Q: What does r²SCAN give for Ba9Y2Si6O24 (space group R-3)?
A: The strongest infrared line is 832 cm-1, the strongest infrared line's intensity is 6784 km/mol, the total infrared intensity is 29785 km/mol and the highest polar longitudinal frequency is 1060 cm-1.

Task: estimate the r²SCAN+rVV10 result for orthorhombic SrGa2Se4 (strontium selenogallate) (space group No. 66).
Answer: thermal expansion at 300 K (a) 6.7 ppm/K, thermal expansion at 300 K (b) 17.0 ppm/K and thermal expansion at 300 K (c) 17.2 ppm/K

Task: estimate the r²SCAN and r²SCAN+rVV10 result for Sr3Sn2As4 (space group P21/c).
Answer: highest polar longitudinal frequency 246 cm-1

Task: estimate the r²SCAN+U result for RbMo(SO4)2 (space group P-3).
Answer: highest phonon frequency 1283 cm-1, mean phonon frequency 480 cm-1, Debye temperature of the mean phonon frequency 920 K, widest phonon gap 337 cm-1, zero point energy 89.2 meV/atom and isochoric specific heat at 298 K 0.529 J/(g K)